Computed values

At the r²SCAN+U+rVV10 level, MgAu2O4 (space group I4_1/amd) shows an energy of formation of -0.95 eV per atom.
According to r2SCAN meta-GGA, Zr2TaB6 (space group P6/mmm) has an energy of formation of -0.94 eV per atom.
According to r2SCAN meta-GGA, Sr2NiTaO6 (space group I4/m) has an energy of formation of -2.75 eV per atom.
At the r2SCAN meta-GGA level, Hf9Mo4B (space group P63/mmc) shows an energy of formation of -0.20 eV per atom.
At the r²SCAN+rVV10 level, Sb10Se3 (space group R-3m) shows an energy of formation of -0.09 eV per atom.
According to HSE06 hybrid DFT, Mg2HgZnS4 (space group I-42m) has an energy of formation of -1.08 eV per atom.
At the r2SCAN meta-GGA level, hexagonal HoInO3 shows an energy of formation of -2.89 eV per atom.
According to r2SCAN meta-GGA, AgInAl4Se8 (space group F-43m) has an energy of formation of -0.84 eV per atom.